Computed values

DFT-r2SCAN predicts that Au$_{2}$P$_{3}$ (space group C2/m) has a mean distance from P to its 3 nearest neighbours of 2.244 Å.
DFT-PBE gives AuPTeI (space group Pmc2$_{1}$) a mean distance from P to its 3 nearest neighbours of 2.471 Å.